DFT results

formula  space group  method  result
Sr4HfN4  No. 2  r2SCAN meta-GGA  C44 33.0 GPa; C55 31.9 GPa; C66 35.9 GPa; C14 8.0 GPa; C15 13.4 GPa; C16 -1.9 GPa
Ba2Ca2Ni3C5  No. 12  r2SCAN meta-GGA  C44 23.3 GPa; C55 52.4 GPa; C66 13.1 GPa; C15 -6.8 GPa; C25 -1.3 GPa; C35 -12.7 GPa